Simulation summary

Formula & Symmetry & System & Theory & Surface energy per unit area [J/m^2] \\
\hline
C1 Co2(110) surface & Pnnm & film 12.2 angstroms in thickness & SevenNet-0 (machine-learned potential) & 1.52 \\
Cu8 P1(100) surface & I4/mmm & film 3.8 angstroms in thickness & r²SCAN & 1.74 \\